First-principles data

| Crystal | Symmetry | Case | Theory | Remark | Result |
|---|---|---|---|---|---|
| zinc-blende InP | F-43m | Sr on In's site, charge -1, no free-carrier scattering | PBEsol (partly with r2SCAN force constants) + T-matrix and Boltzmann transport | the same calculation in r2SCAN missed its lab check on dopants that give free carriers; the defect's scattering is probably a little low | threshold defect concentration (lowering the lattice thermal conductivity at 300 K by 10%) 1.1e+18 cm⁻³; threshold defect concentration (lowering the lattice thermal conductivity at 300 K by 50%) 2.8e+19 cm⁻³ |
| 4H-SiC | - | substitutional Fe on the Si site, polytype 4H, Si h-site, defect charge +2, spin 2S = 2, no carrier-phonon scattering, orientational average | r2SCAN + T-matrix and Boltzmann transport | this method missed its lab check on dopants that give free carriers; the defect's scattering is probably a little low; leaves out scattering by the defect's spin or reorientation | threshold defect concentration (lowering the lattice thermal conductivity at 300 K by 10%) 6.7e+18 cm⁻³; threshold defect concentration (lowering the lattice thermal conductivity at 300 K by 50%) 1.3e+20 cm⁻³ |
| zinc-blende ZnSe | F-43m, #216 | substitutional Ge on the Zn site, q = +2, no scattering by free electrons or holes | r2SCAN + T-matrix and Boltzmann transport | this method missed its lab check on dopants that give free carriers; the defect's scattering is probably a little low; the change in the bonds probably reaches beyond the atoms calculated | threshold defect concentration (lowering the lattice thermal conductivity at 300 K by 10%) 4e+19 cm⁻³; threshold defect concentration (lowering the lattice thermal conductivity at 300 K by 50%) 7.6e+20 cm⁻³ |
| zinc-blende GeSi | F-43m | Fe on Si's site, ordered model, charge -2, 4 unpaired electrons, no free-carrier scattering | HSE06 (partly with r2SCAN force constants) + T-matrix and Boltzmann transport | the same calculation in r2SCAN missed its lab check on dopants that give free carriers; leaves out scattering by the defect's spin or reorientation; the real, disordered material conducts heat much less well | threshold defect concentration (lowering the lattice thermal conductivity at 300 K by 10%) 1.8e+18 cm⁻³; threshold defect concentration (lowering the lattice thermal conductivity at 300 K by 50%) 3.6e+19 cm⁻³ |
| diamond (C) | - | Zn at a substitutional site, charge q = 0, 2S = 2 | HSE06 (partly with r2SCAN force constants) + T-matrix and Boltzmann transport | the same calculation in r2SCAN missed its lab check; leaves out scattering by the defect's spin or reorientation; rough, as its spin state depends on the k-points | threshold defect concentration (lowering the lattice thermal conductivity at 300 K by 10%) 5.3e+17 cm⁻³; threshold defect concentration (lowering the lattice thermal conductivity at 300 K by 50%) 8.7e+18 cm⁻³ |
| AlSb | F-43m, #216 | substitutional Ge on the Al site, net charge -1, off-centre Ge in the optimised geometry, akin to an interstitial with an adjacent vacancy, scattering by mobile carriers omitted | r2SCAN + T-matrix and Boltzmann transport | this method missed its lab check on dopants that give free carriers; the defect's scattering is probably a little low | threshold defect concentration (lowering the lattice thermal conductivity at 300 K by 10%) 1.8e+18 cm⁻³; threshold defect concentration (lowering the lattice thermal conductivity at 300 K by 50%) 2.6e+19 cm⁻³ |
| zinc-blende AlAs | F-43m | B on As's site, neutral, 2 unpaired electrons | PBEsol (partly with r2SCAN force constants) + T-matrix and Boltzmann transport | the same calculation in r2SCAN missed its lab check; leaves out scattering by the defect's spin or reorientation; rough, as its electronic state depends on the k-points; sensitive to a small gap between the defect's levels | threshold defect concentration (lowering the lattice thermal conductivity at 300 K by 10%) 3.6e+18 cm⁻³; threshold defect concentration (lowering the lattice thermal conductivity at 300 K by 50%) 4.6e+19 cm⁻³ |
| ZnInGaO4 | R3m | vacancy on O's site, ordered model, (1 Ga + 3 Zn)-coordinated O site, charge +2, no free-carrier scattering, averaged over directions | r2SCAN + T-matrix and Boltzmann transport | this method missed its lab check on dopants that give free carriers; the defect's scattering is probably a little low; the real, disordered material conducts heat much less well; a lower structure may have been missed; this charge state may not be the stable one | threshold defect concentration (lowering the lattice thermal conductivity at 300 K by 50%) 6.1e+20 cm⁻³ |